Within r2SCAN molecular dynamics, the recoil ejection of SiHCl from the surface of Si₀.₅Ge₀.₅(100)-(2×1):H surface (initially one H per dimer atom) with HCl added at a coverage of 3.3 nm⁻² (recoil: 5.953 eV to whole SiHCl, direction: outward normal, Si-Ge bonds to surface: 2, depth of group's Si below highest atom: 3.49 Å, cell: 1.22 nm², temperature: 0 K, one trajectory) is found to have a spin magnetic moment within the atom-centered spheres of the SiHCl at 13.74 fs into the trajectory of 0.00 μ_B, a spin magnetic moment within the atom-centered spheres of the SiHCl at 26.93 fs into the trajectory of 0.00 μ_B, a spin magnetic moment within the atom-centered spheres of the SiHCl at 46.73 fs into the trajectory of 0.00 μ_B, a spin magnetic moment within the atom-centered spheres of the SiHCl at 86.33 fs into the trajectory of 0.00 μ_B, a spin magnetic moment within the atom-centered spheres of the SiHCl at 144.73 fs into the trajectory of 0.00 μ_B and a spin magnetic moment within the atom-centered spheres of the SiHCl at 197.07 fs into the trajectory of 0.00 μ_B.